DFT results

Cs3ReO4 (space group I-42m) was studied in DFT (r2SCAN), where its hole conductivity effective mass (directional harmonic mean) equals 3.167 m₀. ZnScGaS3Te (space group P1) was studied in LAK (remark: doubtful), where its hole conductivity effective mass (directional harmonic mean) equals 1.624 m₀. Within MGGAC, Mg$_{4}$HfGeO$_{8}$ (space group No. 216) (remark: doubtful) is found to have a hole conductivity effective mass (directional harmonic mean) of 2.861 m₀. Sr₂CdMoO₆ (space group I4/m) was studied in DFT (r2SCAN) (remark: doubtful), where its hole conductivity effective mass (directional harmonic mean) equals 4.230 m₀. Within DFT (LDA), YScInN$_{3}$ (space group No. 107) is found to have a hole conductivity effective mass (directional harmonic mean) of 0.376 m₀. Within BEEF-vdW, ZrSnS2Se2 (space group P-3m1) (remark: doubtful: the gap is so narrow that the bands may be inverted) is found to have a hole conductivity effective mass (directional harmonic mean) of 0.277 m₀. Within DFT (r2SCAN), Cd$_{3}$SnTe$_{4}$ (space group No. 121) is found to have a hole conductivity effective mass (directional harmonic mean) of 0.631 m₀. Within DFT (r2SCAN), Al2CO (space group P-4m2) is found to have a hole conductivity effective mass (directional harmonic mean) of 0.698 m₀.